Within RPBE, diffusion of the interstitial C along the Σ7 (321)[-111] symmetric tilt grain boundary in CsCl-type RuAl (remark: not checked against measurements) is found to have a segregation energy of the defect from the RuAl lattice interior (negative = trapped at the boundary) of -1.15 eV.